DFT results

* intermetallic TaWMo2 (Fm-3m), neutral tantalum-site vacancy, calculated in a cell of 32 atoms: r²SCAN+rVV10 near-Fermi-level density of states (DOS, window half-width ≈ 0.4 eV) 0.598 states/eV per atom